DFT results

DFT-PBEsol run on ordered CuIn₀.₅Ga₀.₅O₂ (P3̄m1), neutral native indium interstitial (Inᵢ), 32-atom cell finished: maximum host-atom displacement Δr_max = 0.772 angstrom
DFT-PBEsol run on ZrTi3S8 (Cmmm) finished: enthalpy of formation = -1.3 eV/atom
DFT-PBE run on ordered La₂Hf₀.₅Zr₁.₅O₇ (R3̄m) finished: hole effective mass mh* harmonically averaged over directions = 0.908 mₑ, arithmetic mean of the Voigt and Reuss shear moduli = 84.14 GPa, isotropic Young's modulus in the Voigt–Reuss–Hill (VRH) scheme = 214.3 GPa, highest Γ-point phonon frequency of the simulation cell = 721.2 cm⁻¹, energy of mixing ΔE_mix (reference states: La₂Zr₂O₇ and La₂Hf₂O₇, both in space group Fd3̄m) = 0.084 meV atom⁻¹, Poisson's ratio (Voigt–Reuss–Hill average) = 0.274
TPSS run on WTaS₂Se₂ (P3m1) finished: D(E) averaged from about 0.4 eV below to about 0.4 eV above EF = 0.362 states/eV per atom